Computed values

At the DFT-r2SCAN level, MnS$_{3}$V$_{2}$ (R$\bar{3}$c, rhombohedral) shows a volume per atom of 16 Å³/atom.

At the DFT-r2SCAN level, Al$_{3}$O$_{6}$Sc (C2/c, monoclinic) shows a ρ of 3.61 g/cm³, a ΔE vs. competing phases of 35 meV per atom and a crystal binding energy relative to isolated atoms of 6.60 eV per atom.

According to DFT-r2SCAN, Mn2GeC (P63/mmc) has a net magnetic moment μ of 0.0 μB/atom.

At the vdW-DF-cx level, GeReS$_{3}$ (P1, triclinic) shows a volume per atom of 20 Å³/atom.

According to r2SCAN+rVV10, ordered NiTe$_{0.5}$S$_{0.5}$ (P4/nmm, tetragonal) has a ρ of 6.30 g/cm³, a ΔE vs. competing phases of 109 meV per atom, a crystal binding energy relative to isolated atoms of 4.11 eV per atom and a total DOS at the Fermi energy of 0.49 per eV per atom.

According to DFT-r2SCAN, a (10$\bar{1}$3)-oriented AlSiTe$_{3}$ surface (P$\bar{3}$1m, trigonal) has a surface energy of 0.1 J/m2.

At the DFT-r2SCAN level, MoSb$_{4}$Th$_{4}$Zr$_{3}$ (C2/m, monoclinic) shows a ρ of 9.36 g/cm³, a ΔE vs. competing phases of 99 meV per atom, a crystal binding energy relative to isolated atoms of 5.41 eV per atom and a total DOS at the Fermi energy of 0.67 per eV per atom.

At the DFT-r2SCAN level, K2Ti5Se8 (P2/m) shows a shear modulus of 36 GPa and a Young modulus of 89 GPa.